formula, case, theory, length of the breaking Ru-C bond in the transition state [Å], "imaginary frequency of the transition state (magnitude, rigid slab) [cm-1]", "Q_ads^TS (Bader, net) [e]", zero-point energy contribution to the forward activation barrier [eV]
the reaction Ru(hfac)2(CO)2* → Ru(hfac)2(CO)* + CO* on Ru(0001) precovered with 0.6 hfac per nm², "1.59 nm² cell, hfac: hexafluoroacetylacetonate", rev-vdW-DF2, 2.49, 67, -1.41, 0.02